First-principles data

crystal; space group; theory; remark; mixing enthalpy with respect to C2/m NaN3 and C2/m KN3 [meV per atom]
potassium sodium nitride (K2NaN9); C2/m, No. 12; r2SCAN+rVV10; doubtful: it includes the strain energy of another functional's geometry; 5.897